Calculated properties

Crystal & Space group & System & Functional & Result & lab value \\
\hline
ordered AlW$_{0.5}$Mo$_{0.5}$ & C2/m & ε$_{biax}$ = +2% in the (001) plane, all other strains zero & rev-vdW-DF2 & density of states within about 0.2 eV of the Fermi energy 0.529 states/eV per atom; Fermi-surface average of v$_{F}$ 6.244 10⁵ m/s & - \\
LiCu3Al4O8 & C2 & -1.5% biaxial strain in the (010) plane & DFT (PBEsol) & ΔE vs. the undeformed cell 3.350 meV atom⁻¹; half-trace of the in-plane stress tensor (compression negative) -2.961 GPa & - \\
ordered W$_{0.25}$Mo$_{0.75}$O$_{3}$ & Pm & - & rev-vdW-DF2 & electron effective mass 0.89 mₑ & - \\
Si-II & - & - & DFT (PBEsol) & bulk modulus 116 GPa & Si (diamond, Fd-3m): bulk modulus = 98 GPa \\